- OsLiRbBr6 (space group P312, No. 149): HSE06 computed E_gap 1.43 eV
- MnMgK2F6 (space group P4/mmm, No. 123): HSE06 computed E_gap 5.63 eV